Relaxed structures from a DFT study of a Si dangling bond (backed by two Si and one Ge) near the interface of SiO2 on Si0.5Ge0.5(001) strained to Si

They can include metastable forms and reference structures, such as a clean host or a free molecule. Learned potentials proposed many of the starting structures, and made any amorphous part.

A reaction's end (Ge44H8NO69Si89, net moment 1 μB), relaxed in r2SCAN:
211
Lattice="10.8886 0 0 0 10.8886 0 0.5626 0.159 30.5215" pbc="T T T"
O 2.853 8.192 0.1
H 7.217 9.594 0.075
O 8.399 2.706 0.24
Si 1.656 7.143 0.544
Si 8.635 9.198 0.482
Si 3.94 9.339 0.607
Si 1.313 1.188 0.685
Si 7.277 1.612 0.738
Si 4.361 4.161 0.67
Si 7.394 7.195 0.748
Si 9.495 3.777 0.842
Si 2.76 5.44 1.888
Ge 5.595 8.196 1.943
Ge 0.065 8.307 1.912
Si 8.313 5.433 1.998
Si 2.807 10.856 2.006
Ge 5.696 2.807 2.077
Si 8.278 10.879 2.107
Ge 0.146 2.616 2.161
Ge 4.186 6.769 3.326
Ge 4.204 1.377 3.36
Si 1.524 4.094 3.395
Ge 9.694 6.824 3.373
Si 1.484 9.514 3.415
Si 6.889 9.55 3.438
Si 7.022 4.133 3.492
Ge 9.65 1.263 3.554
Si 2.885 2.772 4.79
Ge 0.144 5.412 4.827
Ge 5.561 5.435 4.835
Si 2.873 8.17 4.769
Si 8.302 8.199 4.778
Si 8.332 2.746 4.867
Ge 0.164 10.794 4.925
Ge 5.533 10.884 4.852
Ge 1.552 1.382 6.223
Ge 6.963 1.374 6.241
Si 4.199 4.083 6.236
Ge 1.552 6.806 6.212
Ge 6.976 6.833 6.218
Si 4.162 9.511 6.223
Si 9.662 4.074 6.255
Si 9.614 9.482 6.263
Si 2.867 5.419 7.642
Si 8.3 5.414 7.619
Ge 0.147 8.168 7.643
Ge 5.582 8.214 7.639
Si 2.848 10.859 7.629
Si 8.294 10.859 7.645
Ge 0.164 2.747 7.661
Ge 5.591 2.767 7.652
Ge 4.187 1.36 9.018
Ge 9.651 6.766 9.034
Si 1.514 9.531 9.043
Ge 9.637 1.353 9.061
Si 1.551 4.079 9.057
Si 6.986 4.097 9.056
Ge 4.204 6.809 9.057
Si 6.955 9.546 9.058
Si 8.304 8.169 10.4
Si 2.894 2.746 10.451
Si 8.31 2.759 10.471
Ge 5.605 5.42 10.471
Ge 11.039 5.385 10.456
Si 2.859 8.213 10.451
Ge 11.029 10.847 10.475
Ge 5.559 10.895 10.451
Ge 1.547 6.784 11.846
Si 9.602 9.484 11.818
Ge 1.567 1.358 11.856
Ge 6.921 1.408 11.875
Si 4.228 4.074 11.871
Si 9.669 4.069 11.886
Ge 7.011 6.815 11.871
Si 4.176 9.574 11.858
Ge 10.966 8.12 13.21
Ge 5.594 8.25 13.204
Si 8.225 10.809 13.174
Ge 11.077 2.731 13.267
Si 2.918 5.419 13.256
Si 8.349 5.419 13.29
Si 2.873 10.891 13.325
Ge 5.571 2.799 13.377
Ge 9.61 1.25 14.503
Ge 4.281 6.852 14.628
Si 1.467 9.444 14.555
Si 1.602 4.081 14.655
Si 7.03 4.152 14.749
Si 6.923 9.544 14.677
Ge 4.184 1.398 14.825
Ge 9.651 6.782 14.764
Si 10.946 10.726 15.86
Si 8.386 2.661 15.97
Si 2.813 8.169 15.966
Ge 11.139 5.387 16.096
Ge 5.833 5.719 16.128
Si 8.28 8.244 16.085
Si 3.041 3.003 16.216
Ge 5.626 10.891 16.186
O 1.098 0.901 16.549
Si 10.094 3.607 17.252
Si 7.328 1.172 17.43
Si 4.252 4.605 17.363
Si 1.845 6.582 17.394
Si 3.984 9.601 17.362
Si 9.456 9.761 17.376
Si 0.826 2.002 17.71
O 2.318 2.657 17.706
Ge 6.964 7.192 17.784
O 3.083 5.636 17.91
O 8.426 10.934 17.92
H 3.065 10.552 18.049
O 5.034 3.976 18.645
H 9.666 3.997 18.607
O 6.832 2.018 18.735
O 1.133 7.214 18.714
O 10.017 8.967 18.7
Si 5.351 8.559 18.893
O 0.371 1.183 19.029
Si 6.347 3.416 19.397
O 7.569 4.492 19.428
O 9.623 6.42 19.473
Si 10.664 7.675 19.45
Si 8.04 6.041 19.67
O 5.946 9.862 19.721
O 4.783 7.531 20.048
Si 10.975 1.235 20.616
O 5.889 3.126 20.902
O 11.081 8.142 20.94
O 9.382 1.18 20.966
O 0.727 2.611 21.137
Si 5.673 10.419 21.225
O 4.689 0.805 21.301
O 7.785 6.342 21.261
O 0.752 10.782 21.253
O 3.306 2.986 21.543
Si 4.596 7.679 21.657
Si 4.764 2.357 21.764
O 7.086 10.896 21.818
O 1.624 4.981 21.895
Si 10.978 9.445 21.895
O 3.071 7.284 22.014
Si 8.638 0.267 22.093
Si 1.816 3.36 22.06
O 4.972 9.21 22.056
O 9.398 9.727 22.142
O 5.556 6.683 22.482
Si 7.054 6.129 22.701
Si 2.367 6.076 22.829
O 7.038 4.57 23.162
O 5.279 2.527 23.292
O 0.827 9.161 23.293
O 8.772 1.006 23.514
O 1.519 2.837 23.556
O 3.519 5.236 23.598
O 1.374 6.686 23.944
O 7.728 6.994 23.897
Si 6.265 3.511 24.129
H 1.977 3.228 24.308
Si 0.698 8.058 24.465
O 10.047 7.758 24.767
Si 8.157 1.219 24.983
O 7.283 2.582 24.975
Si 3.967 5.127 25.14
O 5.385 4.365 25.186
Si 8.613 7.234 25.232
O 7.253 10.809 25.391
O 2.787 4.221 25.791
O 4.076 6.605 25.767
O 1.381 8.612 25.802
O 9.411 1.392 25.987
O 8.764 5.823 26.027
O 5.48 8.852 26.144
O 7.994 8.38 26.221
H 2.852 10.612 26.297
Si 6.909 9.585 26.401
O 0.893 2.585 26.605
Si 4.595 7.678 26.863
Si 2.202 9.451 26.914
Si 10.282 2.176 27.092
Si 2.08 3.573 27.088
O 9.555 3.588 27.405
Si 9.017 5.109 27.462
O 3.319 8.43 27.522
O 3.174 2.712 27.882
O 6.893 10.233 27.902
O 1.55 4.793 27.995
O 5.457 6.884 27.966
O 5.275 4.34 28.061
O 1.204 9.968 28.078
O 5.402 1.56 28.242
O 10.132 6.038 28.248
O 7.635 5.052 28.256
O 10.431 1.16 28.352
Si 4.623 2.957 28.558
Si 6.181 5.619 28.731
H 8.241 7.291 28.948
Si 6.163 0.33 28.976
Si 0.585 5.547 29.035
Si 11.064 10.725 29.064
H 6.898 8.069 29.358
N 7.423 7.217 29.551
O 9.944 9.66 29.55
O 1.436 6.74 29.727
O 5.13 10.284 29.826
O 7.247 1.067 29.921
O 10.983 4.492 30.146
H 2.447 2.185 30.155
O 4.424 3.138 30.169
O 5.765 5.417 30.317
O 0.89 0.283 30.441

A reaction's end (Ge44H8NO69Si89, net moment 1 μB), relaxed in r2SCAN:
211
Lattice="10.8886 0 0 0 10.8886 0 0.5626 0.159 30.5215" pbc="T T T"
O 2.873 8.155 0.102
O 8.392 2.668 0.205
Si 4.416 4.152 0.626
Si 1.704 7.083 0.584
Si 3.918 9.322 0.645
Si 1.333 1.263 0.728
Si 7.293 1.561 0.753
Si 9.464 3.762 0.835
Si 9.24 9.198 0.878
Si 7.593 7.513 0.986
Si 2.819 5.403 1.854
Ge 5.742 2.82 2.043
Si 8.342 5.5 1.951
Ge 0.2 8.233 2.008
Ge 5.598 8.288 2.002
Si 2.824 10.897 2
Ge 0.109 2.634 2.191
Si 8.284 10.882 2.159
Ge 4.209 6.771 3.321
Ge 4.235 1.408 3.357
Si 1.557 4.087 3.383
Ge 9.715 6.801 3.425
Si 7.054 4.185 3.454
Si 1.536 9.57 3.452
Si 6.899 9.589 3.516
Ge 9.627 1.302 3.602
Si 2.903 2.78 4.779
Ge 0.192 5.397 4.841
Ge 5.581 5.441 4.826
Si 2.903 8.189 4.757
Si 8.318 8.207 4.785
Ge 5.543 0.04 4.886
Si 8.332 2.809 4.867
Ge 0.162 10.816 4.934
Ge 1.569 1.396 6.223
Si 4.211 4.095 6.231
Ge 1.582 6.827 6.211
Ge 6.995 6.839 6.223
Si 4.176 9.526 6.23
Ge 6.979 1.426 6.255
Si 9.684 4.089 6.269
Si 9.624 9.49 6.271
Si 2.883 5.433 7.633
Si 8.316 5.424 7.62
Ge 0.163 8.179 7.638
Ge 5.595 8.226 7.634
Si 2.853 10.864 7.628
Si 8.302 10.879 7.634
Ge 0.176 2.754 7.662
Ge 5.594 2.792 7.662
Ge 4.194 1.369 9.015
Si 1.566 4.092 9.049
Ge 9.663 6.78 9.032
Si 1.524 9.537 9.043
Si 6.968 9.561 9.048
Ge 9.65 1.357 9.059
Si 7.002 4.109 9.058
Ge 4.218 6.818 9.053
Si 2.901 2.755 10.444
Ge 11.048 5.391 10.448
Si 2.869 8.218 10.445
Si 8.315 8.183 10.392
Ge 5.567 10.9 10.443
Si 8.32 2.764 10.465
Ge 5.617 5.429 10.469
Ge 11.036 10.849 10.473
Ge 1.574 1.366 11.849
Ge 1.555 6.787 11.839
Si 9.609 9.49 11.817
Ge 6.929 1.411 11.869
Si 4.236 4.08 11.864
Si 9.678 4.074 11.878
Ge 7.021 6.826 11.864
Si 4.184 9.58 11.851
Si 2.922 5.419 13.249
Ge 10.972 8.122 13.204
Ge 5.599 8.254 13.196
Si 8.231 10.812 13.171
Ge 11.082 2.734 13.26
Si 8.354 5.422 13.28
Si 2.878 10.895 13.316
Ge 5.575 2.8 13.368
Ge 9.616 1.254 14.498
Si 1.471 9.448 14.548
Si 1.605 4.081 14.648
Ge 4.281 6.857 14.618
Si 7.035 4.152 14.736
Si 6.926 9.546 14.67
Ge 4.186 1.4 14.819
Ge 9.656 6.784 14.755
Si 10.947 10.724 15.853
Si 8.386 2.662 15.962
Si 2.813 8.171 15.959
Ge 11.141 5.388 16.087
Ge 5.829 5.712 16.111
Si 8.281 8.241 16.076
Si 3.036 2.999 16.213
Ge 5.628 10.89 16.179
O 1.098 0.891 16.557
Si 10.092 3.61 17.242
Si 7.33 1.167 17.418
Si 4.247 4.604 17.35
Si 1.845 6.581 17.385
Si 3.986 9.6 17.357
Si 9.454 9.756 17.366
Si 0.819 2.003 17.703
O 2.312 2.655 17.706
Ge 6.959 7.182 17.766
O 3.085 5.638 17.907
O 8.427 10.931 17.916
H 3.074 10.547 18.058
O 5.031 3.976 18.635
H 9.669 3.996 18.601
O 6.828 2.008 18.729
O 1.131 7.208 18.711
O 10.014 8.964 18.698
Si 5.349 8.544 18.882
O 11.236 1.19 19.025
Si 6.34 3.405 19.382
O 7.564 4.479 19.431
Si 10.658 7.667 19.438
O 9.616 6.413 19.468
Si 8.03 6.034 19.645
O 5.946 9.839 19.728
O 4.775 7.517 20.042
Si 10.94 1.228 20.606
O 5.866 3.107 20.886
O 11.07 8.129 20.936
O 9.349 1.168 20.969
O 0.68 2.603 21.147
O 7.763 6.343 21.238
Si 5.652 10.401 21.221
O 0.721 10.777 21.243
O 4.662 0.784 21.291
O 3.272 2.969 21.511
Si 4.581 7.662 21.646
Si 4.731 2.341 21.732
O 7.054 10.887 21.839
O 1.596 4.967 21.881
Si 10.955 9.436 21.878
Si 1.789 3.347 22.044
O 3.055 7.268 22.006
Si 8.611 0.246 22.09
O 4.953 9.191 22.057
O 9.373 9.707 22.131
O 5.534 6.661 22.482
Si 7.038 6.109 22.669
Si 2.332 6.067 22.809
O 7.03 4.547 23.128
O 5.227 2.529 23.269
O 0.803 9.164 23.284
O 8.754 0.967 23.526
O 1.514 2.828 23.549
O 3.468 5.224 23.603
O 1.337 6.679 23.922
O 7.722 6.964 23.873
Si 6.234 3.5 24.087
H 1.996 3.211 24.288
Si 0.683 8.058 24.449
O 10.033 7.766 24.776
O 7.228 2.556 24.948
Si 8.11 1.198 24.977
O 5.376 4.383 25.143
Si 3.936 5.1 25.131
Si 8.602 7.211 25.202
O 7.209 10.785 25.4
O 2.793 4.165 25.81
O 4.036 6.563 25.803
O 1.392 8.597 25.78
O 9.343 1.403 26.002
O 8.767 5.795 26
O 7.959 8.336 26.201
O 5.446 8.822 26.192
Si 6.89 9.548 26.399
H 2.819 10.597 26.395
O 0.783 2.659 26.638
Si 4.548 7.649 26.884
Si 2.15 9.415 26.948
Si 10.187 2.192 27.121
Si 2.046 3.553 27.105
O 9.385 3.571 27.46
Si 9.002 5.138 27.458
O 3.273 8.385 27.554
O 3.105 2.607 27.874
O 5.287 4.106 27.87
O 6.937 10.16 27.915
O 1.61 4.795 28.032
O 5.443 6.81 27.97
O 1.083 9.896 28.069
O 5.368 1.416 28.248
O 10.159 6.011 28.225
O 7.61 5.323 28.282
O 10.371 1.15 28.35
Si 4.568 2.792 28.527
Si 6.008 5.39 28.54
Si 6.179 0.226 29.003
Si 0.598 5.522 29.061
H 8.078 6.911 29.14
Si 11.05 10.755 29.089
H 8.389 8.528 29.241
H 6.845 7.964 29.397
N 7.818 7.768 29.628
O 1.41 6.722 29.777
O 9.935 9.76 29.752
O 5.159 10.157 29.818
O 7.267 0.927 29.958
O 4.473 3.132 30.102
O 10.958 4.43 30.109
O 5.779 5.383 30.146
H 2.46 2.352 30.275
O 1.01 0.358 30.359

A reaction's end (Ge44H8NO69Si89, net moment 1 μB), relaxed in r2SCAN:
211
Lattice="10.8886 0 0 0 10.8886 0 0.5626 0.159 30.5215" pbc="T T T"
O 8.348 2.55 0.214
Si 3.706 9.445 0.202
Si 1.614 7.092 0.525
H 4.98 8.728 0.454
Si 4.426 4.171 0.616
Si 1.383 1.228 0.724
Si 7.203 1.477 0.747
Si 9.439 3.658 0.788
Si 7.596 7.349 0.771
Si 9.204 9.115 0.805
Si 2.808 5.424 1.813
Si 8.357 5.427 1.935
Ge 5.728 2.807 2.048
Ge 0.169 8.215 2.008
Si 2.876 10.81 1.967
Si 8.274 10.812 2.128
Ge 0.127 2.592 2.169
Ge 5.929 8.024 2.285
Ge 4.257 1.352 3.337
Ge 4.202 6.718 3.334
Si 1.559 4.081 3.36
Ge 9.718 6.754 3.419
Si 1.556 9.523 3.43
Si 7.06 4.142 3.462
Ge 9.637 1.246 3.563
Si 7.017 9.564 3.633
Si 2.917 2.742 4.759
Ge 0.203 5.377 4.841
Ge 5.589 5.394 4.843
Si 2.919 8.16 4.769
Si 8.351 2.751 4.862
Si 8.408 8.163 4.875
Ge 0.187 10.786 4.916
Ge 5.567 10.903 4.901
Ge 1.581 1.37 6.213
Si 4.233 4.035 6.242
Ge 1.607 6.788 6.22
Ge 7.004 6.802 6.233
Si 4.199 9.497 6.237
Ge 7.008 1.386 6.273
Si 9.7 4.053 6.26
Si 9.711 9.459 6.325
Si 2.912 5.391 7.639
Si 8.336 5.391 7.627
Ge 5.618 8.197 7.647
Si 2.873 10.844 7.629
Ge 0.197 2.726 7.665
Ge 5.625 2.751 7.682
Ge 0.231 8.144 7.685
Si 8.344 10.844 7.652
Ge 4.217 1.336 9.028
Ge 9.689 6.748 9.039
Ge 9.677 1.335 9.074
Si 1.586 4.062 9.057
Si 7.025 4.082 9.074
Ge 4.24 6.787 9.063
Si 1.573 9.517 9.075
Si 6.994 9.532 9.06
Si 8.341 8.154 10.402
Si 2.925 2.728 10.453
Si 8.347 2.739 10.481
Ge 5.642 5.407 10.481
Ge 11.071 5.363 10.46
Si 2.908 8.192 10.47
Ge 11.066 10.829 10.487
Ge 5.592 10.871 10.456
Si 9.633 9.468 11.823
Ge 1.601 1.345 11.864
Ge 6.95 1.39 11.88
Si 4.258 4.058 11.872
Si 9.703 4.051 11.894
Ge 1.576 6.766 11.85
Ge 7.046 6.803 11.877
Si 4.218 9.554 11.874
Ge 10.993 8.102 13.213
Ge 5.63 8.231 13.215
Si 8.253 10.791 13.177
Ge 11.108 2.713 13.274
Si 2.945 5.399 13.259
Si 8.379 5.403 13.293
Si 2.904 10.874 13.329
Ge 5.598 2.783 13.377
Ge 9.636 1.234 14.504
Ge 4.304 6.835 14.629
Si 1.492 9.429 14.556
Si 1.628 4.064 14.66
Si 7.056 4.137 14.748
Si 6.953 9.529 14.683
Ge 4.21 1.385 14.828
Ge 9.675 6.768 14.768
Si 10.969 10.709 15.859
Si 8.41 2.646 15.969
Si 2.834 8.153 15.966
Ge 11.163 5.374 16.096
Ge 5.853 5.698 16.127
Si 8.301 8.226 16.092
Si 3.061 2.984 16.222
Ge 5.652 10.878 16.185
O 1.118 0.886 16.55
Si 10.114 3.597 17.25
Si 7.352 1.156 17.427
Si 4.27 4.589 17.363
Si 1.865 6.566 17.398
Si 4.002 9.594 17.352
Si 9.477 9.744 17.375
Si 0.841 1.989 17.706
O 2.336 2.638 17.712
Ge 6.971 7.176 17.783
O 3.104 5.622 17.913
O 8.448 10.918 17.921
H 3.084 10.546 18.04
O 5.053 3.961 18.645
H 9.684 3.984 18.605
O 6.853 2.001 18.732
O 1.147 7.191 18.72
O 10.038 8.951 18.7
Si 5.353 8.545 18.887
O 0.366 1.17 19.02
Si 6.364 3.396 19.394
O 7.584 4.473 19.436
Si 10.675 7.655 19.448
O 9.629 6.404 19.474
Si 8.044 6.028 19.662
O 5.954 9.84 19.725
O 4.754 7.526 20.036
Si 10.961 1.225 20.605
O 5.895 3.095 20.895
O 11.083 8.124 20.941
O 9.367 1.175 20.956
O 0.713 2.601 21.128
O 7.77 6.346 21.247
Si 5.661 10.404 21.221
O 0.735 10.772 21.243
O 4.668 0.786 21.286
O 3.299 2.981 21.509
Si 4.569 7.669 21.644
Si 4.75 2.34 21.74
O 7.064 10.899 21.823
O 1.614 4.968 21.878
Si 10.959 9.435 21.878
Si 1.811 3.349 22.039
O 3.045 7.281 22.013
Si 8.623 0.256 22.079
O 4.96 9.194 22.053
O 9.374 9.711 22.108
O 5.524 6.657 22.457
Si 7.027 6.123 22.677
Si 2.332 6.071 22.82
O 7.018 4.564 23.137
O 5.246 2.52 23.274
O 0.791 9.164 23.288
O 8.771 0.981 23.508
O 1.532 2.821 23.538
O 3.474 5.244 23.617
O 1.309 6.674 23.911
O 7.684 6.998 23.876
Si 6.24 3.505 24.099
H 1.994 3.214 24.286
Si 0.651 8.049 24.444
O 9.998 7.768 24.759
O 7.263 2.579 24.938
Si 8.126 1.21 24.962
O 5.363 4.359 25.16
Si 3.935 5.104 25.151
Si 8.563 7.24 25.212
O 7.202 10.811 25.36
O 2.77 4.17 25.794
O 4.039 6.566 25.817
O 1.354 8.582 25.776
O 9.361 1.382 25.99
O 8.712 5.828 26.005
O 5.414 8.853 26.077
O 7.933 8.384 26.198
H 2.76 10.63 26.291
Si 6.842 9.584 26.359
O 0.811 2.607 26.636
Si 4.546 7.703 26.848
Si 2.128 9.452 26.894
Si 10.195 2.188 27.106
Si 2.04 3.55 27.095
O 9.415 3.581 27.401
Si 8.935 5.128 27.45
O 3.269 8.452 27.5
O 3.13 2.66 27.887
O 5.107 4.421 27.924
O 6.782 10.23 27.862
O 1.549 4.792 27.996
O 5.455 6.983 27.983
O 1.079 9.938 28.028
O 5.566 1.739 28.075
O 7.538 5.163 28.233
O 10.086 6 28.23
O 10.348 1.166 28.363
Si 4.603 2.986 28.47
Si 6.037 5.6 28.617
Si 6.026 0.389 28.854
Si 11.4 5.465 29.029
H 8.316 7.721 28.975
Si 11.057 10.77 29.071
O 4.671 10.572 29.446
H 6.863 8.233 29.5
N 7.579 7.53 29.646
O 9.97 9.76 29.741
O 1.285 6.652 29.801
O 7.058 0.822 30.027
O 10.895 4.317 30.038
O 4.542 3.145 30.084
O 5.761 5.463 30.22
O 1.058 0.368 30.32
H 2.57 2.336 30.328
O 3.179 8.411 30.427

A reaction's end (Ge44H8NO69Si89, net moment 1 μB), relaxed in HSE06:
211
Lattice="10.8886 0 0 0 10.8886 0 0.5626 0.159 30.5215" pbc="T T T"
O 2.874 8.148 0.126
O 8.382 2.67 0.232
Si 4.418 4.157 0.638
Si 1.708 7.076 0.604
Si 1.332 1.243 0.741
Si 3.914 9.317 0.667
Si 7.288 1.558 0.772
Si 9.455 3.757 0.862
Si 9.247 9.201 0.896
Si 7.604 7.516 1.025
Si 2.827 5.405 1.875
Si 8.34 5.495 1.982
Ge 0.201 8.225 2.027
Ge 5.597 8.286 2.022
Si 2.812 10.88 2.024
Ge 5.733 2.814 2.058
Ge 0.114 2.625 2.201
Si 8.282 10.879 2.173
Ge 4.209 6.77 3.34
Ge 4.226 1.401 3.368
Si 1.562 4.082 3.393
Ge 9.714 6.798 3.445
Si 7.047 4.179 3.471
Si 1.533 9.558 3.476
Si 6.901 9.586 3.529
Ge 9.625 1.299 3.615
Si 2.9 2.776 4.792
Ge 5.577 5.437 4.842
Si 2.903 8.183 4.776
Si 8.316 8.204 4.795
Ge 5.539 0.036 4.894
Si 8.328 2.807 4.877
Ge 0.194 5.388 4.85
Ge 0.156 10.809 4.948
Ge 1.565 1.391 6.233
Si 4.205 4.09 6.243
Ge 1.581 6.818 6.224
Ge 6.993 6.836 6.234
Si 4.173 9.523 6.241
Ge 6.975 1.422 6.263
Si 9.681 4.085 6.276
Si 9.616 9.485 6.283
Si 2.88 5.426 7.645
Si 8.314 5.418 7.627
Ge 0.159 8.173 7.644
Ge 5.591 8.222 7.642
Si 2.85 10.859 7.636
Si 8.297 10.874 7.642
Ge 0.171 2.75 7.67
Ge 5.591 2.788 7.668
Ge 4.19 1.365 9.02
Ge 9.658 6.776 9.038
Si 1.52 9.532 9.047
Ge 9.643 1.353 9.066
Si 1.561 4.087 9.056
Si 6.999 4.105 9.062
Ge 4.213 6.815 9.061
Si 6.964 9.557 9.056
Si 2.896 2.752 10.447
Si 8.309 8.18 10.395
Ge 5.563 10.897 10.448
Si 8.313 2.761 10.47
Ge 5.614 5.425 10.471
Ge 11.044 5.388 10.453
Si 2.862 8.216 10.45
Ge 11.032 10.844 10.475
Ge 1.57 1.36 11.85
Ge 1.549 6.785 11.846
Si 9.603 9.486 11.818
Ge 6.923 1.409 11.876
Si 4.23 4.076 11.863
Si 9.67 4.072 11.878
Ge 7.016 6.823 11.866
Si 4.174 9.579 11.852
Si 2.92 5.415 13.248
Ge 10.964 8.122 13.208
Ge 5.589 8.251 13.193
Si 8.226 10.805 13.171
Ge 11.075 2.731 13.254
Si 8.348 5.419 13.278
Si 2.871 10.891 13.318
Ge 5.564 2.797 13.371
Ge 9.614 1.25 14.494
Si 1.599 4.076 14.639
Ge 4.273 6.854 14.618
Si 1.466 9.449 14.552
Si 7.026 4.152 14.731
Si 6.916 9.542 14.665
Ge 4.175 1.395 14.822
Ge 9.643 6.782 14.753
Si 8.377 2.659 15.947
Si 10.938 10.72 15.854
Si 2.807 8.168 15.961
Ge 11.136 5.385 16.07
Ge 5.823 5.712 16.109
Si 8.259 8.233 16.072
Si 3.018 2.996 16.209
Ge 5.621 10.884 16.174
O 1.078 0.872 16.587
Si 10.08 3.611 17.22
Si 4.235 4.6 17.341
Si 9.435 9.748 17.349
Si 7.324 1.167 17.406
Si 1.835 6.574 17.378
Si 3.983 9.594 17.357
Si 0.802 2.007 17.706
O 2.292 2.657 17.696
Ge 6.946 7.176 17.773
O 3.076 5.635 17.894
O 8.419 10.93 17.896
H 3.072 10.544 18.052
O 5.027 3.972 18.618
H 9.646 4.013 18.57
O 6.823 2.015 18.709
O 1.111 7.196 18.696
O 9.999 8.948 18.669
Si 5.338 8.543 18.891
O 11.216 1.231 19.045
Si 6.329 3.402 19.372
O 7.551 4.475 19.433
Si 10.645 7.665 19.424
O 9.604 6.413 19.475
Si 8.023 6.025 19.652
O 5.931 9.838 19.733
O 4.768 7.522 20.053
Si 10.927 1.247 20.625
O 5.844 3.098 20.868
O 11.065 8.147 20.911
O 9.339 1.183 20.995
O 0.667 2.612 21.18
O 7.76 6.326 21.244
Si 5.643 10.4 21.225
O 0.708 10.788 21.24
O 4.651 0.78 21.292
O 3.259 2.962 21.526
Si 4.719 2.336 21.728
Si 4.582 7.666 21.655
O 7.046 10.886 21.834
O 1.596 4.967 21.909
Si 10.943 9.443 21.862
O 3.061 7.262 22.017
Si 8.6 0.243 22.096
Si 1.784 3.348 22.069
O 4.944 9.196 22.064
O 9.362 9.707 22.11
O 5.547 6.68 22.491
Si 7.041 6.109 22.679
Si 2.333 6.073 22.827
O 7.009 4.551 23.142
O 5.227 2.523 23.258
O 0.783 9.166 23.269
O 8.74 0.934 23.543
O 1.517 2.828 23.571
O 3.463 5.234 23.626
O 1.336 6.699 23.928
O 7.744 6.952 23.877
Si 6.221 3.491 24.088
H 1.983 3.222 24.312
Si 0.68 8.077 24.447
O 10.038 7.777 24.796
O 7.221 2.548 24.938
Si 8.101 1.194 24.988
Si 3.929 5.092 25.15
O 5.353 4.348 25.153
Si 8.608 7.218 25.212
O 7.196 10.794 25.434
O 2.773 4.176 25.828
O 4.055 6.548 25.825
O 1.4 8.637 25.761
O 9.337 1.415 26.004
O 8.777 5.811 26.019
O 7.953 8.345 26.196
O 5.443 8.816 26.218
Si 6.882 9.549 26.421
H 2.835 10.609 26.429
O 0.782 2.653 26.661
Si 4.546 7.641 26.903
Si 2.151 9.422 26.953
Si 10.181 2.19 27.129
Si 2.042 3.549 27.124
O 9.385 3.573 27.465
Si 9.008 5.141 27.469
O 3.26 8.373 27.55
O 3.116 2.613 27.878
O 5.305 4.101 27.888
O 6.921 10.154 27.938
O 5.436 6.805 27.994
O 1.604 4.777 28.064
O 1.075 9.89 28.069
O 10.166 6.002 28.241
O 10.359 1.135 28.347
O 5.366 1.419 28.281
O 7.615 5.332 28.29
Si 4.571 2.798 28.543
Si 6.015 5.39 28.555
Si 6.173 0.224 29.028
Si 0.596 5.514 29.086
Si 11.046 10.748 29.091
H 8.082 6.879 29.194
H 8.428 8.49 29.277
H 6.875 7.962 29.438
N 7.842 7.747 29.67
O 1.417 6.704 29.802
O 9.943 9.752 29.77
O 5.154 10.165 29.851
O 7.263 0.922 29.98
O 4.455 3.154 30.11
O 10.942 4.439 30.139
O 5.791 5.378 30.159
H 2.499 2.32 30.303
O 1.008 0.361 30.352
